First-principles data

At the HSE06 level, tetragonal BaLaCoSe$_{4}$ in I4mm shows a calculated bandgap energy of 0.00 eV.

According to HSE06, rhombohedral In$_{2}$Ga$_{3}$As$_{4}$Sb in R3m (lattice fixed to that of In$_{2}$Ga$_{3}$P$_{4}$Sb) has a calculated bandgap energy of 0.44 eV.

At the r2SCAN level, orthorhombic Cu$_{2}$SiS$_{3}$ in Cmc2$_{1}$ shows a calculated bandgap energy of 1.54 eV. In experiments on Cu2SiS3 (phase not stated), the band gap is 2.56 eV.

According to HSE06, monoclinic BaSrGe$_{4}$As$_{4}$ in P2/m has a calculated bandgap energy of 0.15 eV.

According to PBEsol, K2AgOBr in P4/mmm has a calculated bandgap energy of 0.91 eV.

At the LDA level, monoclinic ScInW$_{2}$N$_{6}$ in Pm shows a calculated bandgap energy of 1.25 eV.

According to HSE06, trigonal YScAg$_{2}$Ge$_{2}$ in P3m1 has a calculated bandgap energy of 0.00 eV.

According to M05, Al6PAs2Sb3 in P3m1 (-1.5% biaxial strain in the (0001) plane) has a calculated bandgap energy of 1.65 eV.